Sc/F co-doped o-Hf0.5Zr0.5O2 (nonpolar Pbcn, Sc on 6.25% of cation sites, F on 3.12% of anion sites), σ = 0, single SQS configuration, Hf15Zr15Sc2O62F2 by HSE06 on r²SCAN+rVV10 geometries (remark: not checked against measurements) -> shift of the highest occupied level from its position in the polar Pca2_1 phase, using anion alignment -0.38 eV, conduction band edge relative to that of the polar Pca21 phase, with levels aligned at the anions 0.16 eV
Mn-doped m-HfO2 (P21/c), 9.38 cat% Mn, with 4.69% compensating O vacancies, σ = 0, single SQS configuration, Hf29Mn3O61 by HSE06 on r²SCAN+rVV10 geometries (remark: not checked against measurements; the polar phase is strongly distorted) -> shift of the highest occupied level from its position in the polar Pca2_1 phase, using anion alignment 0.00 eV, conduction band edge relative to that of the polar Pca21 phase, with levels aligned at the anions -0.52 eV
monoclinic Hf0.25Zr0.75O2 (P21/c), σ = 0, single SQS configuration, Zr24Hf8O64 by HSE06 on r²SCAN+rVV10 geometries (remark: not checked against measurements) -> shift of the highest occupied level from its position in the polar Pca2_1 phase, using anion alignment 0.01 eV, conduction band edge relative to that of the polar Pca21 phase, with levels aligned at the anions -0.30 eV
Y-doped m-ZrO2 (P21/c), 12.5 cat% Y, with 3.12% compensating O vacancies, σ = 0, single SQS configuration, Zr28Y4O62 by HSE06 on r²SCAN+rVV10 geometries (remark: not checked against measurements; a more distorted form of the stress-free polar phase is lower) -> shift of the highest occupied level from its position in the polar Pca2_1 phase, using anion alignment -0.05 eV, conduction band edge relative to that of the polar Pca21 phase, with levels aligned at the anions 0.04 eV
ZrO2:Ti (25 cat%) in the monoclinic P21/c phase, σ = 0, single SQS configuration, Zr24Ti8O64 by HSE06 on r²SCAN+rVV10 geometries (remark: not checked against measurements) -> shift of the highest occupied level from its position in the polar Pca2_1 phase, using anion alignment 0.13 eV, conduction band edge relative to that of the polar Pca21 phase, with levels aligned at the anions -0.05 eV
non-polar orthorhombic (Pbcn) Hf0.5Zr0.5O2 with In on 6.25% of the cation sites and Ta on 6.25% of the cation sites, stress-free, one quasi-random Hf14Zr14In2Ta2O64 cell by HSE06 on r²SCAN+rVV10 geometries (remark: not checked against measurements) -> shift of the highest occupied level from its position in the polar Pca2_1 phase, using anion alignment -0.33 eV, conduction band edge relative to that of the polar Pca21 phase, with levels aligned at the anions 0.12 eV
charge-compensated Be-doped tetragonal HfO2 (P42/nmc) with Be on 9.38% of cation sites and vacancies on 4.69% of O sites, σ = 0, single SQS configuration, Hf29Be3O61 by HSE06 on r²SCAN+rVV10 geometries (remark: not checked against measurements; the polar phase is strongly distorted; a more distorted form of the stress-free polar phase is lower; the tetragonal cell is distorted, and is tetragonal only on average) -> shift of the highest occupied level from its position in the polar Pca2_1 phase, using anion alignment -0.05 eV, conduction band edge relative to that of the polar Pca21 phase, with levels aligned at the anions 0.16 eV
charge-compensated In-doped tetragonal HfO2 (P42/nmc) with In on 12.5% of cation sites and vacancies on 3.12% of O sites, σ = 0, single SQS configuration, Hf28In4O62 by HSE06 on r²SCAN+rVV10 geometries (remark: not checked against measurements; the tetragonal cell is distorted, and is tetragonal only on average) -> shift of the highest occupied level from its position in the polar Pca2_1 phase, using anion alignment 0.05 eV, conduction band edge relative to that of the polar Pca21 phase, with levels aligned at the anions 0.26 eV
antipolar o-ZrO2 (Pbca) with 6.25% Mn cation substitution compensated by 3.12% vacancies on the O sublattice, σ = 0, single SQS configuration, Zr30Mn2O62 by HSE06 on r²SCAN+rVV10 geometries (remark: not checked against measurements) -> shift of the highest occupied level from its position in the polar Pca2_1 phase, using anion alignment -0.20 eV, conduction band edge relative to that of the polar Pca21 phase, with levels aligned at the anions -0.06 eV
P21/c monoclinic Hf0.5Zr0.5O2 with 3.12% Y and 3.12% Sc cation-site substitution and 1.56% compensating O-site vacancies, σ = 0, single SQS configuration, Hf15Zr15YScO63 by HSE06 on r²SCAN+rVV10 geometries (remark: not checked against measurements) -> shift of the highest occupied level from its position in the polar Pca2_1 phase, using anion alignment -0.01 eV, conduction band edge relative to that of the polar Pca21 phase, with levels aligned at the anions 0.12 eV
antipolar o-HfO2 (Pbca) with 3.12% Co cation substitution compensated by 1.56% vacancies on the O sublattice, σ = 0, single SQS configuration, Hf31CoO63 by HSE06 on r²SCAN+rVV10 geometries (remark: not checked against measurements) -> shift of the highest occupied level from its position in the polar Pca2_1 phase, using anion alignment -0.05 eV, conduction band edge relative to that of the polar Pca21 phase, with levels aligned at the anions -0.01 eV
titanium-doped Hf0.5Zr0.5O2, antipolar orthorhombic phase (Pbca), dopant concentration 6.25% of cation sites, σ = 0, single SQS configuration, Hf15Zr15Ti2O64 by HSE06 on r²SCAN+rVV10 geometries (remark: not checked against measurements) -> shift of the highest occupied level from its position in the polar Pca2_1 phase, using anion alignment -0.11 eV, conduction band edge relative to that of the polar Pca21 phase, with levels aligned at the anions -0.12 eV
P21/c monoclinic ZrO2 with 12.5% La and 6.25% Ce cation-site substitution and 3.12% compensating O-site vacancies, σ = 0, single SQS configuration, Zr26La4Ce2O62 by HSE06 on r²SCAN+rVV10 geometries (remark: not checked against measurements; the polar phase is strongly distorted) -> shift of the highest occupied level from its position in the polar Pca2_1 phase, using anion alignment -0.10 eV, conduction band edge relative to that of the polar Pca21 phase, with levels aligned at the anions 0.24 eV
Sn-substituted Pbcn HfO2 (6.25% of cation sites) containing uncompensated O-site vacancies on 1.56% of O sites, σ = 0, single SQS configuration, Hf30Sn2O63 by HSE06 on r²SCAN+rVV10 geometries (remark: not checked against measurements) -> shift of the highest occupied level from its position in the polar Pca2_1 phase, using anion alignment -0.29 eV, conduction band edge relative to that of the polar Pca21 phase, with levels aligned at the anions 0.24 eV
Pb-doped m-Hf0.5Zr0.5O2 (P21/c), 9.38 cat% Pb, with 4.69% compensating O vacancies, σ = 0, single SQS configuration, Zr15Hf14Pb3O61 by HSE06 on r²SCAN+rVV10 geometries (remark: not checked against measurements) -> shift of the highest occupied level from its position in the polar Pca2_1 phase, using anion alignment 0.21 eV, conduction band edge relative to that of the polar Pca21 phase, with levels aligned at the anions 0.20 eV
HfO2:Sn (18.8 cat%) in the monoclinic P21/c phase, σ = 0, single SQS configuration, Hf26Sn6O64 by HSE06 on r²SCAN+rVV10 geometries (remark: not checked against measurements) -> shift of the highest occupied level from its position in the polar Pca2_1 phase, using anion alignment 0.09 eV, conduction band edge relative to that of the polar Pca21 phase, with levels aligned at the anions -0.09 eV